Q: What does GGA-PBEsol give for Ba₄ZnIn (P4/mmm) (with the lattice vectors of Sr₄ZnIn)?
A: The ρ × λ parallel to the c axis is 84.34 10⁻¹⁶ Ω m².

Q: What does HSE03 give for RuCoNiAl₃ (P4mm)?
A: The softest optical mode frequency at q = 0 (negative if unstable) is 138.2 cm⁻¹.

Task: estimate the vdW-DF3-opt1 result for HgCdC₄N₄S₄ (I4̄).
Answer: cell volume per atom 19 A^3/atom

Q: What does HISS give for SrCaBi4O8 (Cm) (+1.2% biaxial strain in the (100) plane)?
A: The theoretical band gap is 4.2 eV.

Q: What does PBEsol+DMFT give for TiVB₄ (P6/mmm) (m/n superlattice, m = 1, n = 1)?
A: The largest long-lived d-shell local moment in the paramagnetic state is 0.146 μB, the largest instantaneous d-shell magnetic moment is 1.771 μB and the m*/m_band is 1.159.

Task: estimate the PET-MAD-S 1.6 (machine-learned potential) result for Nb₃Mo (Fm3̄m) (remark: without LO-TO splitting).
Answer: ω_max(Γ) 203 cm⁻¹

Q: What does HSE12s give for Cu3Zn (P-6m2)?
A: The cell volume per atom is 13 A^3/atom.

Task: estimate the GGA-PBEsol result for Ti₃In (P4/mmm).
Answer: ab-plane ρ × λ 8.104 10⁻¹⁶ Ω m² and ρ × λ parallel to the c axis 21.47 10⁻¹⁶ Ω m²

Task: estimate the r2SCAN+rVV10 result for BaTiAs₂O₈ (P3̄m1).
Answer: hole effective mass (harmonic mean over directions) 1.815 m₀

Task: estimate the PBEsol+DMFT result for InAuNiSn (P3m1).
Answer: largest long-lived d-shell local moment in the paramagnetic state 0.068 μB, largest instantaneous d-shell magnetic moment 0.959 μB and m*/m_band 1.130

Task: estimate the r²SCAN result for Cs₂KNaOI₂ (Immm) (remark: doubtful: the cell and its end members may not have kept one structure).
Answer: excess enthalpy over a mechanical mixture of I4/mmm Cs₂K₂OI₂ and I4/mmm Cs₂Na₂OI₂ -2.605 meV per atom

Q: What does BEEF-vdW give for NbW₄Mo (P1̄)?
A: The cell volume per atom is 16 A^3/atom.